Calculated properties

Crystal & Space group & System & Method & Remark & Result \\
\hline
CuAl2-type Ta2Ni & I4/mcm & -1.5% biaxial strain in the (001) plane & r2SCAN & without LO-TO splitting & top optical phonon 337 cm⁻¹ \\
ZrGeSb & P4/nmm & under uniaxial strain of +2% in the [001] direction, other dimensions fixed & HISS & without LO-TO splitting & top optical phonon 211 cm⁻¹ \\
Nb-Os compound NbOs3 & Pm-3m & - & MACE-MPA-0 (machine-learned potential) & - & lowest optical phonon at the zone centre (negative if imaginary) 75.74 cm⁻¹ \\
Hf-Cu-Ga compound HfCu6Ga & P4/mmm & - & PBEsol & without LO-TO splitting & top optical phonon 217 cm⁻¹ \\